Task: estimate the r²SCAN result for tetragonal Sr2CuGaO3S(101) surface in P4/nmm, tetragonal (O-terminated, with Ga beneath, from the bulk band edges).
Answer: electron affinity 2.75 eV

Task: estimate the r2SCAN with HSE06 band edges result for Ta replacing Zr in baddeleyite (ZrO2) (in the growth limit that most favours this defect) (remark: further charges may be stable).
Answer: formation energy with Fermi level at valence band top (charge +1) -3.78 eV and formation energy with Fermi level at valence band top (charge -1) 5.82 eV